## tetragonal TiMo$_{5}$ (space group P4/mmm)
DFT-r2SCAN results
calculated energy gap: 0.0 eV

## HfZrO4 (space group Cmmm), +4.5% shear strain between [100] and [010]
mBJ results
calculated smallest direct gap: 4.645 eV